Calculated properties

With DFT-r2SCAN, we obtain for CsHgTeF in Cmc21 (gap: own, wavelength: 589, thickness: 500) a calculated Kane energy at the minimum direct band gap of 2.90 eV.
With DFT-r2SCAN, we obtain for cubic Mg2Ge a calculated Kane energy at the minimum direct band gap of 14.91 eV.
Calculations on Cd2ZnTe3 in Cc, monoclinic with r²SCAN+rVV10 yield a calculated Kane energy at the minimum direct band gap of 12.95 eV and a calculated blueshift of the optical absorption onset from the electronic band gap of 0.06 eV.
With DFT-r2SCAN, we obtain for K22Si10O21 in P1, triclinic a calculated Kane energy at the minimum direct band gap of 0.27 eV.
Calculations on GeSiP2 in P3m1 with r²SCAN+rVV10 yield a calculated Kane energy at the minimum direct band gap of 1.02 eV.
Calculations on KReP2 in P63/mmc, hexagonal with r²SCAN+rVV10 yield a calculated Kane energy at the minimum direct band gap of 1.95 eV.
With DFT-r2SCAN, we obtain for thortveitite-type Ca2As2O7 in C2/m, monoclinic a calculated Kane energy at the minimum direct band gap of 1.17 eV.
Calculations on SnICl in Pnma, orthorhombic with r²SCAN+rVV10 yield a calculated Kane energy at the minimum direct band gap of 0.43 eV.
With DFT-PBE, we obtain for AgLaOTe in P4/nmm (gap: HSE06, wavelength: 589, thickness: 500) a calculated Kane energy at the minimum direct band gap of 3.40 eV.
Calculations on NaMg4GaP4 in C2/m (gap: HSE06, wavelength: 589, thickness: 500) with DFT-r2SCAN yield a calculated Kane energy at the minimum direct band gap of 0.30 eV.
With DFT-r2SCAN, we obtain for CuN3 in I41/amd, tetragonal a calculated Kane energy at the minimum direct band gap of 0.82 eV.
Calculations on Si2SBr2 in Cmcm, orthorhombic with r²SCAN+rVV10 yield a calculated Kane energy at the minimum direct band gap of 0.68 eV.
Calculations on Sr8Al12O21Te2 in Cm, monoclinic with DFT-r2SCAN yield a calculated Kane energy at the minimum direct band gap of 0.22 eV.
Calculations on InNbO4 in P2/c, monoclinic with DFT-r2SCAN yield a calculated Kane energy at the minimum direct band gap of 0.32 eV.
Calculations on Li2CaTeI2 in I4/mmm, tetragonal with r²SCAN+rVV10 yield a calculated Kane energy at the minimum direct band gap of 3.85 eV.
With r²SCAN+rVV10, we obtain for CsNa2Cu3As2 in R-3m a calculated Kane energy at the minimum direct band gap of 3.06 eV.
Calculations on Li3YBi2Se2S4 in P-3m1, trigonal with r²SCAN+D4 yield a calculated Kane energy at the minimum direct band gap of 0.75 eV and a calculated blueshift of the optical absorption onset from the electronic band gap of 0.43 eV.
Calculations on KSrAs in Pnma, orthorhombic with r²SCAN+rVV10 yield a calculated Kane energy at the minimum direct band gap of 0.00 eV and a calculated blueshift of the optical absorption onset from the electronic band gap of 0.23 eV.
Calculations on BaHgTe2 in I41/amd, tetragonal with r²SCAN+rVV10 yield a calculated Kane energy at the minimum direct band gap of 0.01 eV.
Calculations on SrCuScS3 in Cmcm, orthorhombic with DFT-r2SCAN yield a calculated Kane energy at the minimum direct band gap of 0.01 eV.
With r²SCAN+rVV10, we obtain for olivine-type Ca2SnS4 a calculated Kane energy at the minimum direct band gap of 2.22 eV.
With r²SCAN+rVV10, we obtain for Rb2Na2BaP2 in P21/m a calculated Kane energy at the minimum direct band gap of 2.99 eV.
Calculations on Mg2WTe2Cl4 in P3m1, trigonal with r²SCAN+rVV10 yield a calculated Kane energy at the minimum direct band gap of 2.15 eV.
With DFT-r2SCAN, we obtain for NaLi2As in P63/mmc a calculated Kane energy at the minimum direct band gap of 6.48 eV and a calculated blueshift of the optical absorption onset from the electronic band gap of 0.05 eV.